DFT results

At the PBE level, HfTiSn<sub>2</sub>O<sub>8</sub> (P3m1) (+0.5% axial strain in the [0001] direction) (remark: doubtful) shows an electron effective mass of 2.65 m_e.
According to PBE, HfZrSnGeO<sub>8</sub> (Pm) (-1.5% axial strain in the [001] direction) has an electron effective mass of 0.39 m_e.
At the LDA level, TiSiC<sub>2</sub> (P6<sub>3</sub>mc) shows an electron effective mass of 0.35 m_e.
At the r²SCAN level, MgScSe<sub>2</sub>I (P2/m) shows an electron effective mass of 0.85 m_e.
At the PBE level, monoclinic HfO<sub>2</sub> ((001)-plane biaxial strain: -2%) shows an electron effective mass of 1.53 m_e.
At the AM05 level, a sheet of Cd3ZnI8 (remark: doubtful) shows an electron effective mass of 0.40 m_e.
At the GLLB-SC level, SnGeSeTe (Pmn2<sub>1</sub>) (+0.75% axial strain in the [100] direction) (remark: doubtful) shows an electron effective mass of 0.24 m_e.
At the r²SCAN level, Sr<sub>2</sub>TiN<sub>2</sub>Br<sub>2</sub> (I4/mmm) (at 10 GPa) shows an electron effective mass of 0.67 m_e.
At the PBE+D3(BJ) level, Ga<sub>2</sub>SeS (P3m1) shows an electron effective mass of 0.17 m_e.
At the LDA level, InBN<sub>2</sub> (I-42d) shows an electron effective mass of 0.37 m_e.
According to rev-vdW-DF2, Hf4SSe7 (P3m1) has an electron effective mass of 0.43 m_e.
According to PBEsol, LaScS<sub>3</sub> (Pnma) ((010)-plane biaxial strain: -0.75%) has an electron effective mass of 0.85 m_e.
At the PBEsol+D3(BJ) level, CuCa<sub>2</sub>GaSe<sub>4</sub> (I-42m) shows an electron effective mass of 0.18 m_e.
At the SCAN level, In<sub>2</sub>AlP<sub>2</sub>Sb (Imm2) (+2% axial strain in the [001] direction) shows an electron effective mass of 0.08 m_e.
According to mBJ, SrPbTiSnO<sub>6</sub> (P4/nmm) (remark: doubtful) has an electron effective mass of 0.96 m_e.
At the PBEsol level, Ge<sub>3</sub>SiO<sub>8</sub> (C2/m) shows an electron effective mass of 0.28 m_e.
At the PBEsol level, an ultrathin sheet of ScTeCl shows an electron effective mass of 0.87 m_e.
At the r²SCAN level, Al<sub>4</sub>SeS<sub>3</sub> (P-6m2) shows an electron effective mass of 0.53 m_e.
At the r²SCAN+rVV10 level, ZnSiN<sub>2</sub> (R3m) shows an electron effective mass of 0.25 m_e.
At the rSCAN level, YGaN<sub>2</sub> (P3m1) shows an electron effective mass of 0.15 m_e.
At the PBE level, NaNbS<sub>3</sub> (R3c) (remark: doubtful) shows an electron effective mass of 0.53 m_e.
According to PBEsol, wurtzite MgTe ((0001)-plane biaxial strain: +0.5%) has an electron effective mass of 0.16 m_e.
According to GLLB-SC, Al4Sb3P (P-43m) (+3% uniaxial strain along [111]) (remark: doubtful) has an electron effective mass of 0.23 m_e.
Experimentally, unstrained SiC (α, P63mc) has an electron mass of 0.6 m_e (averaged effective mass). At the GFN1-xTB (tight binding) level, 14H-SiC (P3m1) (+1.6% uniaxial strain along [1-100], other dimensions held) shows an electron effective mass of 0.62 m_e.
According to PBE, TeSe2 (P43212) (+1% biaxial strain in the (110) plane) (remark: doubtful) has an electron effective mass of 0.25 m_e.
According to PBEsol, CsKAgBiBr<sub>6</sub> (F-43m) ((110)-plane biaxial strain: +0.75%) (remark: doubtful) has an electron effective mass of 0.28 m_e.
According to LDA, an ultrathin sheet of Mo<sub>2</sub>SeS<sub>3</sub> (uniaxial ε = -2.4% along the shortest lattice translation) (remark: doubtful) has an electron effective mass of 0.65 m_e.
According to mBJ, Ba<sub>2</sub>PbSn<sub>3</sub>O<sub>9</sub> (P4/mmm) (at 7.5 GPa) has an electron effective mass of 0.31 m_e.
At the PBEsol level, Cu<sub>8</sub>O<sub>3</sub>S (P-42m) (+2% axial strain in the [110] direction) shows an electron effective mass of 0.35 m_e.
According to PBE, Sc<sub>2</sub>SnHfO<sub>6</sub> (R-3) (at 3 GPa) (remark: doubtful) has an electron effective mass of 0.84 m_e.
At the r²SCAN level, antifluorite Li<sub>2</sub>Te (at 0.5 GPa) shows an electron effective mass of 0.35 m_e.
According to mBJ, CaTiO<sub>3</sub> (R-3) (remark: doubtful) has an electron effective mass of 3.44 m_e.